DFT results

Q: What does transition-state theory with Eckart tunneling on r2SCAN-D4//ωB97X-D3(BJ) give for the gas-phase silylation Ni(CH2CHCH2)2 + SiH4 → Ni(CH2CHCH2)(SiH3) + CH3CHCH2 (remark: not checked against measurements)?
A: The log10(k_∞/cm³ molecule⁻¹ s⁻¹) at 100 °C is -22.1, the log10(k_∞/cm³ molecule⁻¹ s⁻¹) at 200 °C is -18.7, the log10(k_∞/cm³ molecule⁻¹ s⁻¹) at 300 °C is -16.7 and the log10(k_∞/cm³ molecule⁻¹ s⁻¹) at 400 °C is -15.8.

Q: What does transition-state theory with Eckart tunneling on ωB97M-V//ωB97X-D3(BJ) give for the gas-phase ligand exchange Cu(iPr-amd) + Al(CH3)3 → Cu(CH3) + Al(iPr-amd)(CH3)2 (iPr-amd: N,N'-diisopropylacetamidinate) (remark: not checked against measurements; in ωB97M-V at 300 °C it's limited by collisions, so only an upper bound; overstated, as the saddle lies below the reactants)?
A: The log10(k_∞/cm³ molecule⁻¹ s⁻¹) at 100 °C is -9.5, the log10(k_∞/cm³ molecule⁻¹ s⁻¹) at 200 °C is -9.5, the log10(k_∞/cm³ molecule⁻¹ s⁻¹) at 300 °C is -9.4 and the log10(k_∞/cm³ molecule⁻¹ s⁻¹) at 400 °C is -9.4.